crystal & space group & system & method & remark & result \\
\hline
O adatom on Os(0001) & - & - & r2SCAN+rVV10 & - & d_min(adatom–Os) at the lowest-energy adsorption site 2.03 Å; height h at the preferred adsorption site, above the top atom of the clean surface 1.20 Å; Bader charge in the most favourable adsorption site -0.96 e; absolute value of the Hirshfeld-projected spin moment on the adatom, most stable site 0.00 μ_B; ΔE_hcp-fcc -0.450 eV \\
reactant complex of the gas-phase insertion MoCp2Cl2 + SiH2 → Mo(SiH2Cl)Cp2Cl & - & calculated as a singlet & r2SCAN-D4//ωB97X-D3(BJ) & not checked against measurements & enthalpy at 298 K with respect to the infinitely separated reactants -113.9 kJ mol⁻¹ \\
aqueous equilibrium [Sn(H2O)5]²⁺ + I⁻ ⇌ [SnI(H2O)5]⁺ & - & - & ωB97M-V/SMD//B3LYP-D4 with no outer waters & this method missed its lab check; the method's mean absolute error on like measurements is 9.3 log units; a structure keeps a stray imaginary mode & log K for binding at 25 °C 3.5; standard reaction free energy ΔG° at 25 °C -20.1 kJ mol⁻¹ \\
zincblende gallium antimonide & F-43m & Zn at an interstitial site, charge-neutral & r2SCAN & - & onsite force constant Φii of the zinc atom along any direction 3.1 eV/Å² \\
vacancy-compensated Sc-doped Pca2₁ HfO2, Sc on 6.25% of cation sites and vacancies on 1.56% of O sites & - & (111)-oriented film at +3% biaxial strain, single Hf30Sc2O63 special quasirandom structure & PBEsol & not checked against measurements & computed E_gap (counting any defect levels) 3.67 eV \\
zincblende Si0.5Ge0.5 & F-43m & vacancy-B pair (V_{Si}–B_{Ge}), an ordered alloy, charge +1, C3v symmetry, local vibrational mode: the 4th highest of 4, 2-fold degenerate, in a phonon gap & r2SCAN & its lab check passed, but had no case like this & Δω_harm (¹¹B→¹⁰B at defect B) 1.4 cm-1 \\
single Mn atom adsorbed on the Ru(0001) surface at a biaxial tensile strain of 1.5% & - & - & r2SCAN+rVV10 & - & dTS(ad–Ru), shortest, lowest-barrier hop 2.49 Å; height h at the TS of the most favorable hop, above the top atom of the clean surface 2.01 Å; q_Bader at the saddle point of the easiest hop 0.58 e; absolute Hirshfeld spin moment of the adatom at the saddle point of the easiest hop 4.55 μ_B \\
wurtzite aluminum nitride & P6_3mc & Pd dopant on an Al site, charge +1, spin 1, about C3v symmetry, nucleus: N with 3 Al at 1.93 to 1.94 Å and 1 Pd at 2.00 Å, 2.0 Å from the atom with the most spin & r2SCAN on HSE06 geometries & in a test radical the isotropic part was over 25% off the all-electron value & isotropic ¹⁴N hfcc 1.14 MHz; ¹⁴N anisotropic hyperfine constant b (A∥ = a + 2b) -1.55 MHz \\